{"formula": "sodium zinc fluoride", "sg": "Pnma, #62", "xc": "r2SCAN", "r2SCAN gap without the coupling [eV]": 4.64}
{"formula": "CsYCuCl5", "sg": "C2/c", "xc": "r2SCAN+rVV10", "electron mass (at 9° from c) [m_e]": 0.59, "electron mass (along b) [m_e]": 1.5, "electron mass (at 9° from the normal to the bc plane) [m_e]": 1.9}
{"formula": "BaCoO8V2", "sg": "P-3, #147", "xc": "r2SCAN+U", "electron mass (in the ab plane) [m_e]": 14, "electron mass (along c) [m_e]": 15}
{"formula": "BiTeTi3", "sg": "P2_1/m, #11", "xc": "r2SCAN", "electrons per atom (filled shells, Te 5s)": 1.7, "band centre from the Fermi level (filled shells, Te 5s) [eV]": -12.46, "electrons per atom (filled shells, Te 5p)": 4.5, "band centre from the Fermi level (filled shells, Te 5p) [eV]": -4.17}
{"formula": "ordered Ba0.5Ca0.5RuSi", "sg": "P4mm, #99", "xc": "r2SCAN", "mean Bader charge (Ba) [e]": 1.11, "mean Bader charge (Ca) [e]": 1.30, "mean Bader charge (Ru) [e]": -1.04, "mean Bader charge (Si) [e]": -0.16}
{"formula": "ErMoO6Pa", "sg": "P4_2nm, #102", "xc": "r2SCAN", "volume [Å³/atom]": 13.7}
{"formula": "AuGdSrTe3", "sg": "Cmcm, #63", "xc": "r2SCAN+rVV10", "quadrupole coupling size (Gd) [MHz]": 132, "highest NQR line (Gd) [MHz]": 75.0}
{"formula": "AlHfPd14", "sg": "P4/mmm, #123", "xc": "r2SCAN", "interband ε2 (3 eV)": 13, "interband ε2 (5 eV)": 6.0}
{"formula": "Si3H", "sg": "R-3m", "xc": "r2SCAN+rVV10", "electrons per atom (filled shells, Si 3p)": 2.8, "band centre from the valence band top (filled shells, Si 3p) [eV]": -3.66, "electrons per atom (filled shells, H 1s)": 1.1, "band centre from the valence band top (filled shells, H 1s) [eV]": -5.17}
{"formula": "CoH8Na5", "sg": "Cmmm, #65", "xc": "r2SCAN + spin-orbit coupling", "valence spin splitting [meV]": 0.00, "valence spin splitting coefficient α [eV Å]": 0.00, "conduction spin splitting [meV]": 0.00, "conduction spin splitting coefficient α [eV Å]": 0.00}
{"formula": "CsLi2AcBi2", "sg": "P-3m1", "xc": "r2SCAN+rVV10", "distance to the next valence band [eV]": 0.00}
{"formula": "Ag4F7Zn", "sg": "C2/m, #12", "xc": "r2SCAN", "plasma frequency [eV]": 1.30, "rms Fermi velocity [×10⁵ m/s]": 1.51, "resistivity times mean free path [×10⁻¹⁶ Ω m²]": 50.8, "lowest plasma frequency [eV]": 0.23, "highest plasma frequency [eV]": 1.92, "resistivity times mean free path along best axis [×10⁻¹⁶ Ω m²]": 27.5}